DFT results

Calculations on the (010) surface of CoFe3NiPd (#8) (d_slab = 7.2 Å) with DFT-PBEsol yield a theoretical bandgap energy of 0.00 eV.

With DFT-PBE, we obtain for HfZrS6 (Pm) a theoretical bandgap energy of 1.03 eV.

Calculations on a sheet of Sb4Se3Te3 with DFT-PBE (remark: doubtful: a label or description may not fit the structure that was computed) yield a theoretical bandgap energy of 0.44 eV.

Calculations on Al4AsP3 (#215) with HSE06@PBE yield a theoretical bandgap energy of 1.97 eV.